Computed values

Within MGGAC, K2MgIBr3 in Immm (at 1.5 GPa) is found to have an onset of strong absorption (10 per μm) of 6.492 eV, a reflectance at 589 nm of 6.786 %, a refractive index at 589 nm of 1.704, an extinction coefficient at 589 nm of 0.000, a refractive index at 193 nm of 2.177 and an extinction coefficient at 193 nm of 0.141.
Within GW (G₀W₀@r2SCAN), GaAl2B2As5 in R3m is found to have an onset of strong absorption (10 per μm) of 3.007 eV, a reflectance at 589 nm of 28.75 %, a refractive index at 589 nm of 3.309, an extinction coefficient at 589 nm of 0.084, a refractive index at 193 nm of 2.045 and an extinction coefficient at 193 nm of 3.240.
Within r2SCAN, LaAlSe2 in Cm (pressurized to 3 GPa) is found to have an onset of strong absorption (10 per μm) of 1.392 eV, a reflectance at 589 nm of 43.20 %, a refractive index at 589 nm of 3.990, an extinction coefficient at 589 nm of 1.789, a refractive index at 193 nm of 2.036 and an extinction coefficient at 193 nm of 2.210.
Within optB88-vdW+U, Zn8SeTe7 in Pmm2 (+3.6% shear strain between [100] and [001]) is found to have an onset of strong absorption (10 per μm) of 2.377 eV, a reflectance at 589 nm of 31.08 %, a refractive index at 589 nm of 3.496, an extinction coefficient at 589 nm of 0.273 and a refractive index at 193 nm of 1.410.
Ga2SiSe in I-42d (applied [100]–[001] shear of +1.5%) was studied in PBEsol, where its onset of strong absorption (10 per μm) equals 1.684 eV, its reflectance at 589 nm equals 43.98 %, its refractive index at 589 nm equals 4.194, its extinction coefficient at 589 nm equals 1.724, its refractive index at 193 nm equals 1.018 and its extinction coefficient at 193 nm equals 2.457.
BaLi4Sb2 in R-3m (applied [0001]–[11-20] shear of +6.75%) was studied in mBJ, where its onset of strong absorption (10 per μm) equals 2.017 eV, its reflectance at 589 nm equals 35.29 %, its refractive index at 589 nm equals 3.784, its extinction coefficient at 589 nm equals 0.709, its refractive index at 193 nm equals 0.875 and its extinction coefficient at 193 nm equals 1.821.
Ba2BiTaO6 in C2/m was studied in r2SCAN, where its onset of strong absorption (10 per μm) equals 3.629 eV, its reflectance at 589 nm equals 16.69 %, its refractive index at 589 nm equals 2.381, its extinction coefficient at 589 nm equals 0.000, its refractive index at 193 nm equals 1.896 and its extinction coefficient at 193 nm equals 1.523.
Within DD-r2SCANH, ordered Mg2Sn0.5Si0.5O4 in P3m1 is found to have an onset of strong absorption (10 per μm) of 7.077 eV, a reflectance at 589 nm of 5.636 %, a refractive index at 589 nm of 1.623, an extinction coefficient at 589 nm of 0.000, a refractive index at 193 nm of 1.846 and an extinction coefficient at 193 nm of 0.000.
Within r2SCAN, ordered Mg0.5Hg0.5S0.75Se0.25 in R3m is found to have an onset of strong absorption (10 per μm) of 2.494 eV, a reflectance at 589 nm of 20.03 %, a refractive index at 589 nm of 2.585, an extinction coefficient at 589 nm of 0.279, a refractive index at 193 nm of 2.448 and an extinction coefficient at 193 nm of 1.455.
epsilon-molybdic anhydride (applied [100]–[010] shear of +3%) was studied in HSE06, where its onset of strong absorption (10 per μm) equals 4.304 eV, its reflectance at 589 nm equals 17.37 %, its refractive index at 589 nm equals 2.429, its extinction coefficient at 589 nm equals 0.000, its refractive index at 193 nm equals 1.894 and its extinction coefficient at 193 nm equals 1.750. Experiment gives unstrained MoO3 (Pnma) a refractive index of 2.3.
Within evGW0@r2SCAN, K2SnCl4I2 in I4/mmm is found to have an onset of strong absorption (10 per μm) of 5.196 eV, a reflectance at 589 nm of 7.338 %, a refractive index at 589 nm of 1.743, an extinction coefficient at 589 nm of 0.000, a refractive index at 193 nm of 1.818 and an extinction coefficient at 193 nm of 0.103.
Within PBEsol, LaHfSbO6 in P312 (biaxially strained by -0.5% in the (11-20) plane) is found to have an onset of strong absorption (10 per μm) of 4.274 eV, a reflectance at 589 nm of 13.18 %, a refractive index at 589 nm of 2.140, an extinction coefficient at 589 nm of 0.000, a refractive index at 193 nm of 2.649 and an extinction coefficient at 193 nm of 0.706.
Lu2Ge2O5 in P-3m1 (in the Sc2Ge2O5 lattice) was studied in r2SCAN (remark: doubtful: the k-mesh, or the interpolation on it, may be too coarse), where its onset of strong absorption (10 per μm) equals 2.574 eV.
La2PbI2 in R-3m (biaxially strained by +0.5% in the (001) plane) was studied in GW (G₀W₀@r2SCAN), where its onset of strong absorption (10 per μm) equals 0.998 eV, its reflectance at 589 nm equals 25.89 %, its refractive index at 589 nm equals 2.478, its extinction coefficient at 589 nm equals 1.130, its refractive index at 193 nm equals 1.640 and its extinction coefficient at 193 nm equals 1.700.
K3Ag3SbAs in R3m (pressurized to 4.5 GPa) was studied in r2SCAN, where its onset of strong absorption (10 per μm) equals 1.823 eV, its reflectance at 589 nm equals 40.47 %, its refractive index at 589 nm equals 4.259, its extinction coefficient at 589 nm equals 0.980, its refractive index at 193 nm equals 1.124 and its extinction coefficient at 193 nm equals 1.286.
Within r2SCAN, Ag2CdSiS2Se2 in C2 ((001) plane strained biaxially by +1.6%, remaining dimensions unchanged) is found to have an onset of strong absorption (10 per μm) of 2.701 eV, a reflectance at 589 nm of 22.67 %, a refractive index at 589 nm of 2.802, an extinction coefficient at 589 nm of 0.193, a refractive index at 193 nm of 2.169 and an extinction coefficient at 193 nm of 1.484.